Calculated properties

tetragonal CaNiCN (#129) | HSE06 | theoretical band-gap energy 0.00 eV
Cs4BiAsSb4 (Fmm2) | TPSSh | theoretical band-gap energy 0.75 eV
AgHfPO5 (C2/c) | PBEsol | theoretical band-gap energy 2.87 eV
InAlSb2 (P2/m) | PBEsol | theoretical band-gap energy 0.00 eV
rhombohedral RbSnAs (#160), using the KSnAs cell parameters | HSE06 | theoretical band-gap energy 0.96 eV
orthorhombic MgScGaS$_4$ (#74), using the MgScInS$_4$ cell parameters | HSE06 | theoretical band-gap energy 1.35 eV
monoclinic MgZnCd$_2$Te$_4$ (#8) | HSE06 | theoretical band-gap energy 1.96 eV
orthorhombic Sc$_2$GaN$_3$ (#71), using the Sc$_2$AlN$_3$ cell parameters | HSEsol | theoretical band-gap energy 1.84 eV
Hf3Co6Al2In (Immm) | HSEsol | theoretical band-gap energy 0.00 eV
hexagonal CoSi (cobalt monosilicide) (#194) | PBEsol+DMFT | theoretical band-gap energy 0.00 eV
TiNbGe (Ima2) | PBEsol+DMFT | theoretical band-gap energy 0.00 eV
cubic Cr$_2$Rh (#227) | HISS | theoretical band-gap energy 0.00 eV